DFT results

With transition-state theory on PBEsol with r²SCAN+rVV10's prefactor, we obtain for a single Cu adatom on Cu(100) with Si in a quarter of its top layer (remark: not checked against measurements; the added element's arrangement is assumed) a per-path rate constant for hopping in the lowest-barrier direction at 25 °C of 0.026 s⁻¹, a per-path rate constant for hopping in the lowest-barrier direction at 100 °C of 19 s⁻¹, a per-path rate constant for hopping in the lowest-barrier direction at 250 °C of 34000 s⁻¹ and a per-path rate constant for hopping in the lowest-barrier direction at 400 °C of 2.2e+06 s⁻¹.